[harmonic transition-state theory on RPBE//rev-vdW-DF2] OCHNCHO + O → OCHNCO + OH reaction with all species adsorbed on Cu(111): log10 of the forward reaction rate per site in s⁻¹ at unit coverages and 200 °C = -3.5, log10 of the forward reaction rate per site in s⁻¹ at unit coverages and 300 °C = -0.6, log10 of the forward reaction rate per site in s⁻¹ at unit coverages and 400 °C = 1.5, log10 of the reverse rate constant in s⁻¹ at 300 °C, per site at unit coverages = 2.1
[optB88-vdW//rev-vdW-DF2] OH adlayer/ε-TaN(10-11) (N-terminated), A = 1.12 nm² (remark: not checked against measurements; at best metastable in rev-vdW-DF2): adlayer formation energy per adsorbate at 11.6/nm², with gaseous H2O and H2 as reference states = -1.48 eV, adlayer formation energy per adsorbate at 12.5/nm², with gaseous H2O and H2 as reference states = -1.31 eV
[DFT-PBEsol] antipolar orthorhombic (Pbca) HfO2 with Ca on 3.12% of cation sites, compensating vacancies on 1.56% and uncompensated vacancies on 1.56% of O sites, σ = 0, single SQS configuration, Hf31CaO62 (remark: not checked against measurements): shortest lattice parameter of the pseudocubic cell = 4.992 angstrom, second-longest pseudocubic lattice parameter = 5.059 angstrom, longest pseudocubic axis = 5.218 angstrom
[ωB97M-V with measured sublimation enthalpies] reaction Rh(acac)(cod)(g) + 53/2 N2O(g) → Rh(s) + 13 CO2(g) + 7 H2(g) + 53/2 N2(g) + 5/2 H2O(g), acac: acetylacetonate, cod: 1,5-cyclooctadiene (remark: this method missed its lab check): ΔH_r at 298 K = -79.85 eV
[detailed balance with unit sticking on r2SCAN+rVV10//rev-vdW-DF2] CO2/Ni(111) adsorption system (remark: the same calculation in rev-vdW-DF2 missed its lab check on binding energies): log10(k_des/s⁻¹) at 200 °C = 11.8, log10(k_des/s⁻¹) at 300 °C = 12.0, log10(k_des/s⁻¹) at 400 °C = 12.2
[DFT-r2SCAN] amorphous InGaZnO4, Ga atom (bonded to 4 O; 3.43 Å from the defect) at an O vacancy (charge +2; the missing O was bonded to 3 In and 1 Ga; nearest metals Ga at 2.1 Å, In at 2.3 Å, In at 2.4 Å, In at 2.5 Å and Zn at 3.1 Å) (remark: such values missed their lab check; a learned potential made the glass; includes a lasting rearrangement of the glass): C_Q(⁷¹Ga) = 24.2 MHz, quadrupolar asymmetry parameter η_Q = 0.88
[rev-vdW-DF2//PBE0-D3(BJ)] the gas-phase reaction Si(CH3)3(N(C(CH3)(NCH(CH3)2))(CH(CH3)2)) → CH3CH(CH3)NC(CH3)NC(CH3)CH3 + SiH(CH3)3 (remark: not checked against measurements): enthalpy of reaction at 298 K = 108.6 kJ mol⁻¹
[RPBE//r2SCAN+rVV10] HfF4(100), reaction Hf* + 4 F* + 3 CH3COOH(g) → Hf vacancy + HfF(CH3COO)3(g) + 3 HF(g) at a top Hf atom (originally bonded to 6 F), cell area 1.52 nm² (remark: r2SCAN+rVV10 missed its lab check on which materials etch): overall reaction energy per atom removed = 1.74 eV